Pt$_{3}$SSe$_{5}$ in P3m1, Pt$_{S}^{×}$ defect, calculated in a cell of 36 atoms
functional: PBE+D3(BJ)
average outward breathing displacement of the defect's nearest neighbours: 0.021 Å
maximum host-atom displacement Δr$_{max}$: 0.116 Å

Ga5AlP4As2 in P3m1, neutral P vacancy (site 3 of 4), 36-atom cell
functional: PBEsol
average outward breathing displacement of the defect's nearest neighbours: -0.210 Å
maximum host-atom displacement Δr$_{max}$: 0.343 Å

ordered Ge$_{0.5}$Si$_{0.5}$O$_{2}$ in P2$_{1}$/c, Ge$_{Si}^{×}$ defect, calculated in a cell of 36 atoms
functional: PBE
average outward breathing displacement of the defect's nearest neighbours: 0.075 Å
maximum host-atom displacement Δr$_{max}$: 0.089 Å

In7PAs6 in R3, neutral In vacancy (site 1 of 3), 28-atom cell
functional: r2SCAN
average outward breathing displacement of the defect's nearest neighbours: -0.249 Å
maximum host-atom displacement Δr$_{max}$: 0.292 Å

TaW2Si6 in C2/m, neutral Si vacancy (next to 5 Si, 3 Ta and 2 W), 27-atom cell
functional: r2SCAN
average outward breathing displacement of the defect's nearest neighbours: 0.015 Å
maximum host-atom displacement Δr$_{max}$: 0.087 Å

PtNiSi2 in P4mm, neutral Pt vacancy, 32-atom cell
functional: PBEsol
average outward breathing displacement of the defect's nearest neighbours: -0.072 Å
maximum host-atom displacement Δr$_{max}$: 0.120 Å

ordered Ga$_{0.2}$Al$_{0.8}$Sb in Imm2, Ga$_{Al}^{×}$ defect (site 1 of 2), calculated in a cell of 30 atoms
functional: r2SCAN
average outward breathing displacement of the defect's nearest neighbours: -0.011 Å
maximum host-atom displacement Δr$_{max}$: 0.013 Å

CrO$_{3}$ in Ama2, V$_{O}^{×}$ defect (site 1 of 3), calculated in a cell of 32 atoms
functional: r2SCAN+rVV10
average outward breathing displacement of the defect's nearest neighbours: 1.240 Å
maximum host-atom displacement Δr$_{max}$: 1.264 Å